compound & symmetry & system & functional & result \\
\hline
WNb7Ti2Te4Se12 & #187 & double counting: fixed, kelvin: 600 & PBEsol+DMFT at 600 K with a fixed double counting & magnetic-ion contribution to the states at the poorer edge of the DMFT gap (0 if there is no gap or a wide band sets it) 0.00 % \\
SnMnLaO5 & #157 & - & r²SCAN+U & E_f -2.57 eV/atom \\